Simulation summary

## A15 Ti3Sb, dilute Mn impurity
r2SCAN results
remark: it replaces Sb
E_sol at the solubility limit: -0.06 eV
volume change ΔV: -3.4 Å³ per solute atom
impurity moment μ_imp: -3.4 μ_B

## SrPdBi (Pnma), dilute Al solute
r2SCAN+rVV10 results
remark: it replaces Bi
E_sol at the solubility limit: 1.68 eV
volume change ΔV: -8.2 Å³ per solute atom

## Ti6Si2B (P-62m), dilute O solute on B's site
r2SCAN results
E_sol at the solubility limit: 1.39 eV
volume change ΔV: -2.0 Å³ per solute atom

## hexagonal La3HfBi5 (P63/mcm), dilute Sn impurity
r2SCAN+rVV10 results
remark: it replaces Bi
E_sol at the solubility limit: 0.31 eV
volume change ΔV: -2.3 Å³ per solute atom

## orthorhombic dimolybdenum carbide, dilute oxygen substituting for carbon
r2SCAN results
E_sol at the solubility limit: 1.90 eV
volume change ΔV: 0.2 Å³ per solute atom

## cubic ScZrMo4 (F-43m), dilute Fe impurity
r2SCAN results
remark: it replaces Mo
E_sol at the solubility limit: 0.50 eV
volume change ΔV: -4.6 Å³ per solute atom
impurity moment μ_imp: 2.4 μ_B

## monoclinic BaIr2Si2 (P21/c), dilute P impurity
r2SCAN results
remark: it replaces Si
E_sol at the solubility limit: -0.13 eV
volume change ΔV: -2.4 Å³ per solute atom

## L10 iron palladium, dilute Ge impurity
r2SCAN results
remark: it replaces Fe
E_sol at the solubility limit: 0.50 eV
volume change ΔV: 2.4 Å³ per solute atom

## hexagonal LiTbGe (P-62m), dilute P impurity
r2SCAN results
remark: it replaces Ge
E_sol at the solubility limit: 0.07 eV
volume change ΔV: -7.2 Å³ per solute atom

## tetragonal TiNbN2 (P4/mmm), dilute Sc impurity
r2SCAN results
remark: it replaces Nb
E_sol at the solubility limit: -0.25 eV
volume change ΔV: 0.5 Å³ per solute atom

## cubic V8C7 (P4332), dilute barium substituting for vanadium
r2SCAN results
E_sol at the solubility limit: 9.08 eV
volume change ΔV: 14.9 Å³ per solute atom

## hexagonal Mn3Sn, dilute V impurity
r2SCAN results
remark: it replaces Mn
E_sol at the solubility limit: 0.23 eV
volume change ΔV: -1.0 Å³ per solute atom
impurity moment μ_imp: 2.1 μ_B

## β-divanadium nitride (P-31m), dilute Cu impurity
r2SCAN results
remark: it replaces V
E_sol at the solubility limit: 2.20 eV
volume change ΔV: 0.6 Å³ per solute atom

## 2H-tantalum(IV) sulfide, dilute zirconium substituting for tantalum
r2SCAN+rVV10 results
E_sol at the solubility limit: 1.01 eV
volume change ΔV: 6.1 Å³ per solute atom
impurity moment μ_imp: 0.2 μ_B

## orthorhombic BaNi2Ge2 (Pnma), dilute boron substituting for germanium
r2SCAN results
E_sol at the solubility limit: 0.58 eV
volume change ΔV: -7.1 Å³ per solute atom

## tetragonal Sr2Bi2Ti2OF2 (I4/mmm), dilute Cu impurity
r2SCAN results
remark: it replaces O
E_sol at the solubility limit: 0.28 eV
volume change ΔV: 20.7 Å³ per solute atom

## Bi8Se9 (R-3m), dilute Al solute
r2SCAN+rVV10 results
remark: it replaces Bi
E_sol at the solubility limit: 0.79 eV
volume change ΔV: -11.8 Å³ per solute atom

## V2AlC MAX phase (P63/mmc), dilute Y solute
r2SCAN results
remark: it replaces V
E_sol at the solubility limit: 2.02 eV
volume change ΔV: 12.8 Å³ per solute atom

## cubic perovskite SrNbO3 (Pm-3m), dilute Mn solute
r2SCAN results
remark: it replaces Nb
E_sol at the solubility limit: 0.42 eV
volume change ΔV: -0.8 Å³ per solute atom
impurity moment μ_imp: 4.1 μ_B

## orthorhombic Er2Ni2Al (Immm), dilute Ru impurity
r2SCAN results
remark: it replaces Ni
E_sol at the solubility limit: 0.06 eV
volume change ΔV: 3.7 Å³ per solute atom

## tetragonal TiPt8 (I4/mmm), dilute Ba impurity
r2SCAN results
remark: it replaces Ti
E_sol at the solubility limit: 4.83 eV
volume change ΔV: 17.2 Å³ per solute atom

## hexagonal Zr6CoGa2 (P-62m), dilute P impurity
r2SCAN results
remark: it replaces Co
E_sol at the solubility limit: 0.40 eV
volume change ΔV: 1.8 Å³ per solute atom

## orthorhombic V2IrB2 (Pnnm), dilute oxygen substituting for boron
r2SCAN results
E_sol at the solubility limit: 3.46 eV
volume change ΔV: 5.1 Å³ per solute atom

## tetragonal Hf5Te4 (I4/m), dilute Zn impurity
r2SCAN results
remark: it replaces Hf
E_sol at the solubility limit: 1.06 eV
volume change ΔV: -6.7 Å³ per solute atom

## orthorhombic WGe2 (tungsten digermanide) (Pnma), dilute P impurity
r2SCAN results
remark: it replaces Ge
E_sol at the solubility limit: 0.43 eV
volume change ΔV: -3.1 Å³ per solute atom

## orthorhombic YFe2Al10 (Cmcm), dilute Co impurity
r2SCAN results
remark: it replaces Fe
E_sol at the solubility limit: -0.13 eV
volume change ΔV: -2.0 Å³ per solute atom

## monoclinic Rh4Si5 (P21/m), dilute Ga impurity
r2SCAN results
remark: it replaces Si
E_sol at the solubility limit: -0.19 eV
volume change ΔV: 1.3 Å³ per solute atom

## V5Si3 (P63/mcm), dilute B solute on Si's site
r2SCAN results
E_sol at the solubility limit: 1.91 eV
volume change ΔV: -6.6 Å³ per solute atom

## α-dicobalt silicide, dilute Sn impurity
r2SCAN results
remark: it replaces Si
E_sol at the solubility limit: 1.60 eV
volume change ΔV: 9.6 Å³ per solute atom

## orthorhombic VCr2C (Cmcm), dilute Si impurity
r2SCAN results
remark: it replaces V
E_sol at the solubility limit: 0.75 eV
volume change ΔV: -0.6 Å³ per solute atom

## orthorhombic CaIrO3 (calcium iridate) (Cmcm), dilute Si impurity
r2SCAN results
remark: it replaces Ir
E_sol at the solubility limit: 1.86 eV
volume change ΔV: -8.1 Å³ per solute atom

## hexagonal Co2Ta9S6 (P-62m), dilute Al impurity
r2SCAN results
remark: it replaces Co
E_sol at the solubility limit: 0.73 eV
volume change ΔV: 2.9 Å³ per solute atom